Calculated properties

[r2SCAN] Rh₂YLaGe₄ (Immm, No. 71): average interband ε₂ between 800 and 2500 nm = 29
[r2SCAN] Mn2IrSi (I-4m2): shear modulus of elasticity = 70.2 GPa, Young modulus = 185 GPa, Poisson's ratio = 0.31, ρ_calc = 10.4 g cm⁻³, incompressibility K = 165 GPa, universal anisotropy index A^U = 0.93
[r2SCAN] RuMnLaCaO₆ (Pc, No. 7), 99Ru Mössbauer spectroscopy: δ(Ru) relative to metallic Ru = -0.07 mm/s, Ru quadrupole coupling constant = 0.22 mm/s, EFG Vzz (Ru) = 2.78 ×10²¹ V/m², (Vxx − Vyy)/Vzz at the Ru site = 0.48
[r2SCAN] ZrTa3V8 (P3m1): electron occupation of the 4d subshell per zirconium atom = 3.2, band center ε_4d − EF of occupied Zr states = -1.30 eV, electron occupation of the 5d subshell per tantalum atom = 4.0, band center ε_5d − EF of occupied Ta states = -1.46 eV, electron occupation of the 3d subshell per vanadium atom = 4.0, band center ε_3d − EF of occupied V states = -1.20 eV